First-principles data

Compound	Space group	Method	Result	experiment
Ba3PdV4(PO4)8	C2/m	r²SCAN+U	crystal density 3.94 g/cc; energy above the convex hull of competing phases 38 meV per atom	-
Mo7S13	Pmn2_1	r²SCAN+D4	crystal density 4.93 g/cc; energy above the convex hull of competing phases 30 meV per atom	-
ZnNiIn4Al4F30	P-1	r²SCAN+rVV10	crystal density 4.48 g/cc; energy above the convex hull of competing phases 9 meV per atom; cohesive energy of the solid 4.58 eV atom⁻¹	-
AgMo3O10	Pnna	r²SCAN+U	crystal density 3.24 g/cc; energy above the convex hull of competing phases 87 meV per atom	-
BaAg2SiS4	I-42m	r²SCAN+rVV10	crystal density 4.67 g/cc; energy above the convex hull of competing phases -27 meV per atom; cohesive energy of the solid 4.27 eV atom⁻¹	-
SiC	P63/mmc	r²SCAN	crystal density 3.17 g/cc; cohesive energy of the solid 6.33 eV atom⁻¹	SiC (phase not stated): density 3.2 g/cm³ (fibre), cohesive energy 295 kcal/mol, or 6.4 eV per atom (four-coordinate structure)
Pt4Sc3InO14	R-3m	r²SCAN	crystal density 8.59 g/cc; energy above the convex hull of competing phases 7 meV per atom; cohesive energy of the solid 5.43 eV atom⁻¹	-
Ta6Au5C4	P-3m1	r²SCAN	crystal density 16.11 g/cc; energy above the convex hull of competing phases 19 meV per atom; cohesive energy of the solid 6.81 eV atom⁻¹; D(EF) 0.34 per eV per atom	-